Calculated properties

crystal; case; method; remark; result
aqueous SiH(OH)₂-H + OH⁻ reaction (Si-H bond broken); 1 M etchant, 3 more waters treated explicitly, associative channel; LC-ωPBE-D3(BJ)/SMD//B3LYP-D4; this method missed its lab check; "Gibbs energy barrier at 25 °C (largest rise from the reactants or any minimum reached first) 48.4 kJ/mol; log10 of the Eyring rate per bond in s⁻¹ (25 °C, 1 mol/L of etchant) 4.3"
bare Ir(111) surface; band of the Ir-H stretch of IrH bonded to 9 Ir and Si (one mode per cell) at the reacting site after the step SiH3* → SiH2* + H* (earlier: SiH4 dissociates at its bond to H), cell area 1.0 nm²; r²SCAN+rVV10; "such values missed their lab check in r2SCAN+rVV10; one H had left the Si atom beforehand, which the equation doesn't show; the product may have lower forms"; "harmonic wavenumber 2140 cm-1; anharmonic wavenumber (Morse estimate) 2060 cm-1; harmonic wavenumber with D in place of H 1517 cm-1"
one Cu atom adsorbed on the Al(111) slab with an applied equibiaxial tensile strain of 3%; -; r²SCAN+rVV10; this method missed its lab check on metal adatoms; adsorption energy from the free atom (negative if bound) -3.222 eV
amorphous In-Ga-Zn oxide (In:Ga:Zn = 1:3:6); "O atom (bonded to 3 Ga and 1 Zn; 2.70 Å from the defect) at interstitial H (charge +1; as a hydroxyl; nearest metals Ga at 2.4 Å, Zn at 2.6 Å, Zn at 2.6 Å, Ga at 2.8 Å and Zn at 3.1 Å)"; HSE06 on r²SCAN geometries; "such values missed their lab check; a learned potential made the glass"; quadrupole coupling C_Q of ¹⁷O 3.14 MHz